compound & system & method & remark & result \\
\hline
bare noncrystalline HfO$_{2}$ & reaction [C6H7N]* + HfCl4 → [C6H7N]·HfCl4* at a full inhibitor layer of aniline (bound by aniline → C6H6N* + H*; 1.7 per nm²), in-plane cell area 1.19 nm², pressure of the gas 10 Pa & transition-state theory on r2SCAN+rVV10 & not checked against measurements; an unconfirmed saddle; one patch of a glass that a learned potential made; with estimated vibrations & Arrhenius activation energy of the reaction from the adsorbed state (250 °C) 1.46 eV; log10 of the prefactor of the reaction from the adsorbed state in s⁻¹ (250 °C) 13.1; log10 of the rate constant of the reaction from the adsorbed state in s⁻¹ (250 °C) -0.9; log10 of the reverse rate constant in s⁻¹ (250 °C) 5.2; log10 of the forward rate per site in s⁻¹, ignoring the reverse reaction (250 °C) -0.9 \\
clean TiN(100) & reaction RuO4 → RuO3* + O* at a full inhibitor layer of benzaldehyde (bound by benzaldehyde → benzaldehyde*; 2.2 per nm²), less one molecule per cell,, in-plane cell area 1.78 nm², pressure of the gas 10 Pa & transition-state theory on r2SCAN+rVV10 & not checked against measurements; from a constrained structure, not a true saddle; its electronic state is in doubt; other bonds change too; with estimated vibrations & log10 of the net rate per site in s⁻¹, ignoring competing reactions (150 °C) 4.3; log10 of the net rate per site in s⁻¹, ignoring competing reactions (250 °C) 4.3; log10 of the net rate per site in s⁻¹, ignoring competing reactions (350 °C) 4.2 \\